DFT results

MoCp(CO)2(NO) adsorbed on Mo(110) precovered with 9.1 CO per nm², lateral cell area: 1.75 nm² by RPBE//rev-vdW-DF2 (remark: the same calculation in rev-vdW-DF2 missed its lab check on clean surfaces; an adsorbed state may be short-lived) => adsorption energy (negative if bound) -1.40 eV
N2 + bare rutile TiO2(110) system, 0.87 intact molecules per nm² by rev-vdW-DF2//r2SCAN+rVV10 (remark: depends on the slab's thickness) => adsorption energy (negative if bound) -0.31 eV
H2O adsorbed on Rh(211) precovered with 7.5 O per nm², 1.07 nm² cell by optB88-vdW//rev-vdW-DF2 (remark: the same calculation in rev-vdW-DF2 missed its lab check on clean surfaces) => adsorption energy (negative if bound) -0.55 eV, change in adsorption energy from the clean surface (positive if weaker) 0.11 eV
O3 on acac-precovered Ru(10-15) (1.8 acac/nm²), 1.69 nm² cell, acac: acetylacetonate by optB88-vdW//rev-vdW-DF2 (remark: the same calculation in rev-vdW-DF2 missed its lab check on clean surfaces; the program warned about an electronic state; includes a transfer of charge that depends on the cell, and is probably overstated; an adsorbed state may be short-lived; only a state on top of the layer, and a chemisorbed one may have been missed; it may split as it lands) => adsorption energy (negative if bound) -0.83 eV
N2 adsorbed on Ir(111) precovered with 1.9 (EtCp) per nm², 1.61 nm² cell by RPBE//rev-vdW-DF2 (remark: the same calculation in rev-vdW-DF2 missed its lab check on clean surfaces) => adsorption energy (negative if bound) 0.23 eV
N2H4 on a fluorinated bixbyite Y2O3(111) slab with 3.1 F in bridging sites per nm², 0.52 intact molecules per nm² by RPBE-D3//r2SCAN+rVV10 (remark: not checked against measurements) => adsorption energy (negative if bound) -1.29 eV
Al(C2H5)3 adsorbed on Al-terminated NiAl(100) by RPBE//rev-vdW-DF2 (remark: the same calculation in rev-vdW-DF2 missed its lab check; some starts fell apart, so it may be short-lived) => adsorption energy (negative if bound) -0.19 eV, formation energy (against Al(s), CH4(g) and H2(g)) 4.77 eV
O2 adsorbed on α-cristobalite SiO2(101) with 4.9 Si-H per nm², coverage 0.61 per nm², intact by r2SCAN+rVV10 in VASP (remark: not checked against measurements; at best metastable, as a reacted form is lower in r2SCAN+rVV10) => adsorption energy (negative if bound) -0.14 eV
NH2 on clean amorphous HfO2, 0.84 intact molecules per nm² by rev-vdW-DF2//r2SCAN+rVV10 (remark: not checked against measurements; one small patch, and a learned potential made the glass) => adsorption energy (negative if bound) -1.78 eV
SiH3CH3 on the Co/Si-terminated (110) surface of CoSi2 by r2SCAN+rVV10//rev-vdW-DF2 (remark: the same calculation in rev-vdW-DF2 missed its lab check; some starts fell apart, so it may be short-lived) => adsorption energy (negative if bound) -0.36 eV, formation energy (against CH4(g), SiH4(g) and H2(g)) -0.10 eV
WCl5 adsorbed on θ-TaN(0001), with a full layer of NH in the places of the next N, coverage 1.12 per nm², intact by r2SCAN+rVV10 (remark: not checked against measurements; the program warned about an electronic state; an idealized termination) => adsorption energy (negative if bound) -1.49 eV
SiCl4 adsorbed on the O-precovered (2.4 nm⁻²), Si-terminated (112) surface of tetragonal WSi2, lateral cell area: 1.24 nm² by r2SCAN+rVV10//rev-vdW-DF2 (remark: the same calculation in rev-vdW-DF2 missed its lab check on clean surfaces; the layer rearranges into a lower form than its reference) => adsorption energy (negative if bound) -0.47 eV, change in adsorption energy from the clean surface (positive if weaker) -0.04 eV
acetic acid adsorbed on bare Ge(111), with adatoms and rest atoms (2×2), 0.60 intact molecules per nm² by RPBE-D3//r2SCAN+rVV10 (remark: the same calculation in r2SCAN+rVV10 missed its lab check; at best metastable, as a reacted form is lower in r2SCAN+rVV10) => adsorption energy (negative if bound) -0.36 eV
Cu(hfac)(cod) adsorbed on Al-terminated θ-CuAl2(001) precovered with 3.8 C2H5 per nm², 1.83 nm² cell, cod: 1,5-cyclooctadiene, hfac: hexafluoroacetylacetonate by r2SCAN+rVV10//rev-vdW-DF2 (remark: the same calculation in rev-vdW-DF2 missed its lab check on clean surfaces; the layer rearranges into a higher form than its reference, and a lower one may exist; an adsorbed state may be short-lived; it may split as it lands) => adsorption energy (negative if bound) -3.01 eV
SiHCl3 on GaN(0001) with 75% of top Ga sites capped by NH2 and 25% by NH3, 0.95 intact molecules per nm² by RPBE-D3//r2SCAN+rVV10 (remark: not checked against measurements; the slab has an unscreened polarization field) => adsorption energy (negative if bound) -0.36 eV
AlH3(N(CH3)3) adsorbed on Al-terminated Al3Ti(110) precovered with 3.6 N(CH3)2 per nm², lateral cell area: 1.4 nm² by RPBE//rev-vdW-DF2 (remark: the same calculation in rev-vdW-DF2 missed its lab check on clean surfaces; an adsorbed state may be short-lived; it may split as it lands) => adsorption energy (negative if bound) 0.17 eV
Ru(CO)5 adsorbed on Al-terminated RuAl(100) precovered with 14.9 Al per nm², 1.61 nm² cell by RPBE//rev-vdW-DF2 (remark: the same calculation in rev-vdW-DF2 missed its lab check on clean surfaces; an adsorbed state may be short-lived; the layer is metastable) => adsorption energy (negative if bound) 0.05 eV, change in adsorption energy from the clean surface (positive if weaker) 0.45 eV